First-principles data

* GeO2, P migration by the interstitial mechanism, rutile, charge +3: RPA+ on HSE06's orbitals (remark: this method missed its lab check) migration energy for three-dimensional diffusion 3.07 eV
* corundum Al₂O₃, interstitial F (Fᵢ) diffusion, q = +1: DFT (r2SCAN) (remark: At the highest saddle the closed shell isn't the lowest electronic state; this method missed its lab check) diffusion barrier in the (0 0 1) plane 2.00 eV
* β-Ga₂O₃, interstitial Sn (Snᵢ) diffusion, q = +2: RPA+ on r2SCAN's orbitals (remark: this method missed its lab check) diffusion barrier along [0 1 0] 1.13 eV
* ZnSe, interstitial La (Laᵢ) diffusion, q = +3: RPA+ on HSE06's orbitals (remark: this method missed its lab check) migration energy for three-dimensional diffusion 0.60 eV
* 3C-SiC, interstitial Au (Auᵢ) diffusion, q = +1: hybrid DFT (HSE06) (remark: this method missed its lab check) migration energy for three-dimensional diffusion 1.85 eV
* ZnO, He migration by the interstitial mechanism, wurtzite, charge 0: hybrid DFT (HSE06) (remark: this method missed its lab check) diffusion barrier along [0 0 1] 0.93 eV
* GaN, interstitial Pt (Ptᵢ) diffusion, q = 0: RPA+ on r2SCAN's orbitals (remark: this method missed its lab check) diffusion barrier in the (0 0 1) plane 1.14 eV
* wurtzite BeO, interstitial F (Fᵢ) diffusion, q = -1: RPA+ on r2SCAN's orbitals (remark: this method missed its lab check) diffusion barrier in the (0 0 1) plane 0.59 eV
* anatase TiO₂ in I4₁/amd, interstitial Ru (Ruᵢ) diffusion, q = +2: DFT (r2SCAN) migration barrier in all three dimensions 1.60 eV
* zinc-blende BN, interstitial Hf (Hfᵢ) diffusion, q = +2: RPA+ on HSE06's orbitals (remark: this method missed its lab check) migration energy for three-dimensional diffusion 3.83 eV
* rock-salt BaO, migration of the O vacancy, ion charge: -2, path: the easiest: HSE06 on a learned potential's paths migration barrier E_m 0.78 eV
* Y2O3, Ar migration by the interstitial mechanism, bixbyite, charge 0: RPA+ on r2SCAN's orbitals (remark: this method missed its lab check) migration energy for three-dimensional diffusion 1.88 eV
* Rh in Fm-3m, Mo migration by the vacancy mechanism, fcc, on Rh's site, paired with a vacancy of Rh: DFT (r2SCAN) migration barrier in all three dimensions 2.02 eV, highest TS energy among impurity hops 2.02 eV, diffusion activation energy Q 3.89 eV, monovacancy formation energy 1.81 eV, solute-vacancy binding energy (positive = attractive) -0.06 eV
* ordered ferroelectric HfZrO₄, interstitial C (Cᵢ) diffusion, q = -2: RPA+ on r2SCAN's orbitals (remark: this method missed its lab check) diffusion barrier along [1 0 0] 1.11 eV
* CdTe, Br migration by the interstitial mechanism, zinc-blende, charge +1: RPA+ on r2SCAN's orbitals (remark: this method missed its lab check) migration energy for three-dimensional diffusion 0.53 eV
* fluorite-type CaF₂ in Fm3̄m, interstitial Ta (Taᵢ) diffusion, q = +2, unpaired electrons: 1: DFT (r2SCAN) migration barrier in all three dimensions 2.92 eV
* Ba2CaWN4 in Fddd, Ca migration by the vacancy mechanism, charge: 2, path: the easiest: HSE06 on a learned potential's paths migration barrier E_m 2.46 eV
* MgO, interstitial Ag (Agᵢ) diffusion, q = +1: DFT (r2SCAN) (remark: this method missed its lab check) migration energy for three-dimensional diffusion 0.09 eV
* bulk 2H-WS₂, interstitial Ti (Tiᵢ) diffusion, q = +1, unpaired electrons: 3: RPA+ on HSE06's orbitals (remark: The program warned of gap_may_close; this method missed its lab check) diffusion barrier in the (0 0 1) plane 0.92 eV
* ordered zinc-blende SiGe, interstitial Ta (Taᵢ) diffusion, q = 0, unpaired electrons: 1: RPA+ on HSE06's orbitals (remark: If the spin changes on the way, to 3 unpaired electrons, the barrier in r2SCAN could be as low as 2.05 eV; If the spin changes on the way, to 3 unpaired electrons, the barrier in HSE06 could be as low as 2.01 eV) migration energy for three-dimensional diffusion 2.29 eV
* Ba₄Zr₃TiO₁₂ in I4mm, migration of the Ba vacancy, ion charge: 2, path: the easiest: HSE06 on a learned potential's paths migration barrier E_m 3.67 eV
* Ba5SrO6 in C2/m, O migration by the vacancy mechanism, charge: -2, path: the easiest: HSE06 on a learned potential's paths migration barrier E_m 0.87 eV
* orthorhombic NiSi in Pnma, interstitial He (Heᵢ) diffusion: DFT (r2SCAN) migration energy barrier along the [0 1 0] direction 0.88 eV, upper bound to the energy barrier for 2D migration in the (1 0 0) plane 1.03 eV, migration barrier ΔE_m in all three dimensions (upper limit) 1.05 eV
* zinc-blende ZnS in F4̄3m, interstitial W (Wᵢ) diffusion, q = 0: DFT (r2SCAN) (remark: The program warned of excitonic_instability at the lowest form or on the highest hop, so an electronic state may not be the lowest; At the highest saddle the closed shell isn't the lowest electronic state; If the spin changes on the way, to 4 unpaired electrons, the barrier in r2SCAN could be as low as 0.61 eV; If the spin changes on the way, to 4 unpaired electrons, the barrier in HSE06 could be as low as 0.64 eV; If the spin changes on the way, to 2 unpaired electrons, the barrier in r2SCAN in the smaller cell could be as low as 0.98 eV) migration barrier in all three dimensions 1.36 eV
* Pt in Fm-3m, Zr migration by the vacancy mechanism, fcc, on Pt's site, paired with a vacancy of Pt: DFT (r2SCAN) migration barrier in all three dimensions 1.39 eV, highest TS energy among impurity hops 1.39 eV, diffusion activation energy Q 2.00 eV, monovacancy formation energy 0.58 eV, solute-vacancy binding energy (positive = attractive) -0.03 eV
* GaP, interstitial F (Fᵢ) diffusion, q = -1: RPA+ on HSE06's orbitals (remark: not checked against measurements) migration energy for three-dimensional diffusion 1.12 eV
* GaAs, interstitial Al (Alᵢ) diffusion, q = +3: RPA+ on r2SCAN's orbitals migration energy for three-dimensional diffusion 0.94 eV
* diamond-cubic C, interstitial Sn (Snᵢ) diffusion, q = +2: CCSD(T) embedded in RPA+ (remark: r2SCAN's barrier changed by -0.55 eV from the smaller supercell to the larger, so it may not be converged in the cell's size; In r2SCAN a form with the displaced host atom further from the guest, or the host further rearranged, lies up to 0.5 eV below the lowest compact form; In earlier runs, with structures that HSE06 relaxed itself, its barrier was 4.29 eV, so r2SCAN's may not suit this or the later methods; HSE06's own value at that k-point differs by 0.38 eV from that with the cell's usual sampling, so the defect's levels disperse or its state differs) migration energy for three-dimensional diffusion 3.98 eV
* HfSiO4 in I41/amd, As migration by the interstitial mechanism, zircon-type, charge -1: hybrid DFT (HSE06) migration energy barrier along the [0 0 1] direction 0.74 eV
* orthorhombic Si₂N₂O, interstitial K (Kᵢ) diffusion, q = +1: RPA+ on HSE06's orbitals (remark: this method missed its lab check) diffusion barrier along [0 0 1] 0.92 eV
* α-quartz SiO₂, interstitial Cu (Cuᵢ) diffusion, q = +1: hybrid DFT (HSE06) (remark: this method missed its lab check) diffusion barrier along [0 0 1] 0.02 eV
* polar orthorhombic HfO₂, interstitial vanadium diffusion, q = +2, unpaired electrons: 3: hybrid DFT (HSE06) (remark: r2SCAN's barrier changed by +0.32 eV from the smaller supercell to the larger, so it may not be converged in the cell's size; this method missed its lab check) diffusion barrier along [0 0 1] 3.13 eV